Simulation summary

intergranular diffusion of Bi along the Σ5 (310)[001] symmetrical tilt boundary in fcc Cu | RPBE (remark: the same calculation in r2SCAN missed its lab check) | migration energy of the Bi–vacancy pair on Cu sites along [001] 1.49 eV | migration energy of the Bi–vacancy pair on Cu sites along [1-30] 1.67 eV